formula, symmetry, method, transverse speed of sound in a polycrystal [km/s], elastic Debye temperature [K]
Rh5CoAl4, P4/mmm, GGA-PBEsol, 3.506, 495.3
K2NaPb2Cl8, P-1, PET-MAD-S 1.6 (machine-learned potential), 1.447, 143.6
CaTi2In2Ga2, "Imm2, orthorhombic", PET-OMat-S (machine-learned potential), 2.531, 307.0
BaAu3TlIn2, Pm, SevenNet-l3i5 (machine-learned potential), 0.954, 108.5
MgZrNi2, "Amm2, orthorhombic", GGA-PBEsol, 2.462, 330.1
Mg3HgTe3Se, "R3m, rhombohedral", PET-OMat-S (machine-learned potential), 1.694, 176.1
Ga4As2PBi, "P-42m, tetragonal", PET-OMat-S+D3(BJ) (machine-learned potential), 2.523, 287.7
CoPd2PtSe6, "R-3, rhombohedral", GGA-PBEsol, 1.851, 233.5